DFT results

1. carbon disulphide (space group P-3m1): HSE06 (remark: doubtful: it includes the strain energy of another functional's geometry) energy relative to the Cmce structure 1325 meV/atom
2. MgSc3Cu2 (space group P4/mmm): PET-OMat-S (machine-learned potential) bulk modulus 59 GPa
3. NdIrSb (space group I41md): r²SCAN volume 24.3 Å³ per atom
4. BaAs3 (space group P2_1/c): r²SCAN (remark: doubtful) electron effective mass 0.63 electron masses
5. Ni5Ag2Sn (space group I4/mmm): SevenNet-0 (machine-learned potential) bulk modulus 134 GPa
6. Ga5AsSb4 (space group I-4), -0.75% biaxial strain in the (110) plane: MACE-MPA-0 (machine-learned potential) volume 28.3 Å³ per atom
7. WTa4 (space group C2/m): r²SCAN density of states within about 0.2 eV of the Fermi level 1.006 states/eV per atom
8. YCu3B2 (space group P6/mmm): v2-sregTM theoretical band gap 0.00 eV
9. Hf2VNiSi4 (space group Pmm2): r²SCAN volume 14.7 Å³ per atom
10. AgCu2Al (space group Pm), +2.4% uniaxial strain along [010]: r²SCAN longest distance from Cu to its first shell of neighbours 2.846 Å, mean transverse strain -1.075 %
11. MnPtBi2O8 (space group Cmmm): HSE06 theoretical band gap 0.00 eV
12. bcc chromium metal: OFR2 reflectance at 589 nm 64.19 %, refractive index at 589 nm 4.899, extinction coefficient at 589 nm 4.464, refractive index at 193 nm 0.588, extinction coefficient at 193 nm 2.235; vs measured: refractive index 3.2112 (at 589.29 nm)
13. Hf2Nb2B3 (space group C2/m), +2% biaxial strain parallel to (001), zero out-of-plane strain: optPBE-vdW density of states within about 0.2 eV of the Fermi level 0.484 states/eV per atom
14. C10H5ClF2P2OS (space group P-1): r2SCAN+D3(BJ) electron effective mass 4.13 electron masses
15. Ir8Si (space group I4/mmm): HSEsol volume 13.6 Å³ per atom
16. C2H4Sb4 (space group Cc), 1.5 GPa: r2SCAN+D3(BJ) volume 16.7 Å³ per atom
17. Hg5Se4Te (space group P3m1): optB88-vdW (remark: doubtful: it includes the strain energy of another functional's geometry) formation energy -0.24 eV per atom
18. GeBrF3 (space group Cmc2_1), 3 GPa: optB88-vdW electron effective mass 0.50 electron masses
19. C6H23N3NiO7S (space group P-1): HSE06 magnetic moment 0.05 μB per atom
20. Cr5Al2CN2 (space group R-3m), ferromagnetic order: HSE06 magnetic moment 0.90 μB per atom
21. Sc9Al3SO2 (space group P-3m1): r²SCAN volume 18.2 Å³ per atom
22. ZrW2AlC2 (space group P6_3/mmc): LAK (remark: doubtful: the average over energy may be far from the value at the Fermi level itself, and can even change the other way) density of states within about 0.4 eV of the Fermi level 0.446 states/eV per atom
23. U2Zr (space group P6/mmm): r²SCAN density of states within about 0.2 eV of the Fermi level 1.788 states/eV per atom, mean Fermi velocity 2.177 10⁵ m/s
24. HfZrI4Cl2 (space group C2), ε_biax = -1% in the (001) plane: HSE06+D3(BJ) (remark: doubtful) theoretical smallest direct gap 0.717 eV
25. Nb3Ni4 (space group I4/mmm): r²SCAN density 8.845 g/cm³, mean distance to the nearest neighbour 2.582 Å, lattice constant a 3.155 Å, lattice constant c 19.37 Å, mean distance from the Ni site to its first shell of neighbours 2.708 Å
26. A15 V3Au, uniaxial strain ∥ [001]: +0.5%: HSE06 theoretical band gap 0.00 eV; vs measured: unstrained V3Au (A15, Pm-3n): band gap 0 eV (a metal, no gap)
27. MoSi4C5 (space group R3m): PBEsol density of states within about 0.2 eV of the Fermi level 0.137 states/eV per atom
28. W3NbSe8 (space group P-6m2): LDA (remark: doubtful: it includes the strain energy of another functional's geometry) formation energy -0.66 eV per atom
29. CsBaH3 (space group Pm-3m): SevenNet-0 (machine-learned potential) bulk modulus 13 GPa
30. zinc molybdate (space group I4_1/a): r²SCAN formation energy -1.94 eV per atom; vs measured: ZnMoO4 (P-1): formation enthalpy -1139.7 kJ/mol
31. Co2Cu3Au3 (space group P2/m): vdW-DF-cx density of states within about 0.2 eV of the Fermi level 0.798 states/eV per atom, spin polarisation near the Fermi level -63.99 %, largest spin moment on one atom 1.718 μB
32. NaBa2O6At (space group Fm-3m): TASK (remark: doubtful) hole mass (harmonic mean over directions) 1.886 m_e